{"formula": "Er₇Au₂Po₂", "sg": "Imm2, orthorhombic", "case": "element: F", "xc": "DFT-r2SCAN", "remark": "4f levels left out", "mean binding energy of F in the voids [eV]": 5.48, "swelling on filling with F [%]": 4.7, "F atoms taken up per formula unit": 2, "energy above rivals once filled with F [meV per atom]": 93, "mean binding energy of the F that fills it [eV]": 5.48}